When the nickel interstitial (Ni_{i}) in 4H-SiC (chemical potentials referenced to the elemental phases) is calculated with r2SCAN with HSE06 band edges (remark: a lower state may be missing; not checked against measurements), the formation energy with Fermi level in mid gap is 3.81 eV and the most stable charge with Fermi level in mid gap is 0.00 e.